First-principles data

Ti2MoCu(110) slab (space group #225), 6.5 Å slab by HSEsol (remark: doubtful: it includes the strain energy of another functional's geometry) => surface formation energy 2.39 J/m^2
PdNi2P (space group Cmcm), (010) surface, 8.3 Å film by r2SCAN => surface formation energy 1.68 J/m^2
La4HfAs5 (space group I4), (100) surface, 4.7 Å film by r2SCAN => surface formation energy 1.06 J/m^2
SrMgZn2Si2(11-20) slab (space group #164), 8.4 Å slab by HSE06 (remark: doubtful: it includes the strain energy of another functional's geometry) => surface formation energy 0.70 J/m^2
In3Te2 (space group R-3m), (11-20) surface, 8.6 Å film by vdW-DF3-opt1 (remark: doubtful: it includes the strain energy of another functional's geometry) => surface formation energy 0.42 J/m^2
Cr3B2(101) slab (space group #127), 5.1 Å slab by LDA (remark: doubtful: it includes the strain energy of another functional's geometry) => surface formation energy 4.36 J/m^2
CaLaS2(110) slab (space group #123), 11.5 Å slab by SevenNet-l3i5 (machine-learned potential) => surface formation energy 0.42 J/m^2
La2NiTiO6 (space group R-3), (11-20) surface, 8.3 Å film by PET-OMat-S (machine-learned potential) (remark: not the ground state) => surface formation energy 0.91 J/m^2
BaNbRhAs2 (space group I-4m2), (100) surface, 8.2 Å film by r²SCAN+SOC (remark: doubtful: it includes the strain energy of another functional's geometry) => surface formation energy 1.15 J/m^2
W2Al5 (space group P4/mbm), (100) surface, 4.6 Å film by WC (remark: doubtful: it includes the strain energy of another functional's geometry) => surface formation energy 2.09 J/m^2
SrCuMnSe3 (space group Cmcm), (110) surface, 3.7 Å film by MACE-MPA-0 (machine-learned potential) => surface formation energy 0.36 J/m^2
CuInTe2 (space group Pmn21), (100) surface, 11.0 Å film by r²SCAN+SOC (remark: doubtful: it includes the strain energy of another functional's geometry) => surface formation energy 0.30 J/m^2
Nb6WRh(100) slab (space group #139), 9.1 Å slab by r2SCAN => surface formation energy 2.47 J/m^2
Mg3Ru2PtSn3(10-10) slab (space group #189), 19.4 Å slab by HSE03 (remark: doubtful: it includes the strain energy of another functional's geometry) => surface formation energy 1.13 J/m^2
WGe2 (space group I4/mmm), (101) surface, 9.2 Å film by HSEsol (remark: doubtful: it includes the strain energy of another functional's geometry) => surface formation energy 1.94 J/m^2
Zr2Ga (space group P63/mmc), (10-10) surface, 4.2 Å film by r²SCAN+D3(BJ) => surface formation energy 2.21 J/m^2
La3Al4Ge2(010) slab (space group #12), 4.3 Å slab by PET-OMat-S (machine-learned potential) => surface formation energy 1.03 J/m^2
PtCu5(001) slab (space group #10), 12.5 Å slab by r2SCAN => surface formation energy 1.71 J/m^2
Zr3Rh2AuAl3(10-10) slab (space group #189), 18.8 Å slab by r2SCAN => surface formation energy 2.13 J/m^2
BaPdGe(001) slab (space group #198), 10.1 Å slab by WC (remark: doubtful: it includes the strain energy of another functional's geometry) => surface formation energy 1.04 J/m^2
W5As4(110) slab (space group #87), 13.6 Å slab by HSE06 (remark: doubtful: it includes the strain energy of another functional's geometry) => surface formation energy 1.16 J/m^2
K2NaNbSe4(100) slab (space group #121), 15.9 Å slab by LDA (remark: doubtful: it includes the strain energy of another functional's geometry) => surface formation energy 0.25 J/m^2
Ca2CdSb2(010) slab (space group #36), 8.6 Å slab by PBEsol+D3(BJ) (remark: doubtful: it includes the strain energy of another functional's geometry) => surface formation energy 0.85 J/m^2
GaAl3AsSb3 (space group P3m1), (11-20) surface, 6.4 Å film by MACE-MPA-0 (machine-learned potential) => surface formation energy 0.41 J/m^2
Heusler HfPd2Sn (space group Fm-3m), (110) surface, 6.9 Å film by PBEsol => surface formation energy 1.48 J/m^2
SrHOBr(11-20) slab (space group #186), 10.4 Å slab by MS-PBEl (remark: doubtful: it includes the strain energy of another functional's geometry) => surface formation energy 0.32 J/m^2
B2 ScAg(110) slab, 14.4 Å slab by PET-OMat-S (machine-learned potential) => surface formation energy 1.02 J/m^2
Co4AgAl5(110) slab (space group #123), 4.0 Å slab by SG4 (remark: doubtful: it includes the strain energy of another functional's geometry) => surface formation energy 2.27 J/m^2
Ti3W4 (space group R-3m), (0001) surface, 12.7 Å film by r2SCAN => surface formation energy 3.30 J/m^2
Fe5PtPdNi3(110) slab (space group #99), 5.5 Å slab by PET-OMat-S (machine-learned potential) => surface formation energy 2.19 J/m^2
CaCu2Al(11-20) slab (space group #160), 4.2 Å slab by r2SCAN => surface formation energy 1.14 J/m^2
CaAu4Ag2 (space group I4/mmm), (101) surface, 12.8 Å film by r²SCAN-L (remark: doubtful: it includes the strain energy of another functional's geometry) => surface formation energy 0.80 J/m^2